Crystal	System	Functional	Remark	Energy barrier to migration parallel to [001] [eV]	Effective diffusion barrier along [001], formation energy plus migration barrier, stoichiometric crystal at 300 °C [eV]	Diffusion barrier E$_{m}$ perpendicular to [001] [eV]	Q$_{⊥}$ (E$_{f}$ + E$_{m}$) for diffusion perpendicular to [001], stoichiometric crystal at 300 °C [eV]
the Si vacancy on Si-terminated A15 Mo3Si(110)	ideal cut, lowest-energy termination	DFT-PBEsol	the same calculation in r2SCAN missed its lab check on pure metals' adatoms	2.38	4.08	2.49	4.20